Simulation summary

| Formula | System | Functional | Remark | Ti–Ta nearest-neighbour distance [Å] |
|---|---|---|---|---|
| Ti in place of one N atom in the top plane of the N-terminated ε-TaN(10-11) surface | Ti relaxes off the site | rev-vdW-DF2 | magnetic, but relaxed without spin | 2.62 |